DFT results

According to r²SCAN, Ni at the Σ3 (111)[1-10] symmetric tilt grain boundary in fcc Rh (one solute atom per 0.75 nm²) (remark: this method missed its lab check) has an E_seg at the most favorable segregation site, relative to a substitutional site in bulk Rh (negative if bound) of -0.05 eV.